Calculated properties

Pb3S2Se in I4/mmm, no. 139, As atom occupying a S lattice site (As_{S}), 1 of 10 replaced by PBEsol -> ΔE_sub 1.66 eV
β-HgS in F-43m, Te substituting for S, 1 in 16 by PBE (remark: doubtful: it includes the strain energy of another functional's geometry) -> ΔE_sub 0.16 eV
fluorite-type CoSi2 in Fm-3m, Pt substituting for Co, 1 in 8 by r2SCAN -> ΔE_sub -0.17 eV
WMoS3Te in P3m1, no. 156, Ga atom occupying a W lattice site (Ga_{W}) (next to 3 S and 3 Te), 1 of 6 replaced by vdW-DF-cx (remark: doubtful: it includes the strain energy of another functional's geometry) -> ΔE_sub 2.87 eV